First-principles data

A La-on-Y substitution (La(Y)) in CaYIn6 (space group P4/mmm, tetragonal) (1/4 substitution) was studied in PBEsol, where its substitutional energy equals -0.1 eV.
Within PET-OMAD-S (machine-learned potential), a Pb-on-Ge substitution (Pb(Ge)) in alpha-PbO2-type GeO2 (1/8 substitution) is found to have a substitutional energy of 3.6 eV.
A Bi-on-Sb substitution (Bi(Sb)) in RbKNaSb (space group F-43m, cubic) (1/8 substitution) was studied in HSE06 (remark: doubtful: it includes the strain energy of another functional's geometry), where its substitutional energy equals 0.2 eV.
Within HSE06, a Si-on-Al substitution (Si(Al)) (next to 2 Al) in Y3CuAl3 (space group P-1, triclinic) (1/12 substitution) is found to have a substitutional energy of -1.0 eV.
A Rb-on-Ba substitution (Rb(Ba)) (7-fold site) in Ba2MgAs2 (space group Cmc21, orthorhombic) (1/12 substitution) was studied in HSE06, where its substitutional energy equals 2.8 eV.
A Cd-on-Ni substitution (Cd(Ni)) in Cu2NiAsS4 (space group I-42m, tetragonal) (1/4 substitution) was studied in MACE-MPA-0 (machine-learned potential), where its substitutional energy equals -0.3 eV.
Within HSE06+D3(BJ), an As-on-Se substitution (As(Se)) (site 4 of 5) in Zr2Pt3Se10 (space group P-3m1, trigonal) (1/30 substitution) is found to have a substitutional energy of 1.8 eV.
A P-on-Te substitution (P(Te)) (site 2 of 4) in HfTiSe2Te2 (space group P3m1, trigonal) (1/12 substitution) was studied in r2SCAN+D3(BJ)-ATM, where its substitutional energy equals 1.0 eV.